tungsten digermanide (I4/mmm, #139), under an applied pressure of 1.5 GPa
functional: GGA-PBE
computed energy gap: 0.00 eV